crystal	symmetry	theory	E_f [eV per atom]
GeSi13	R3m	PET-OMat-S (machine-learned potential)	0.00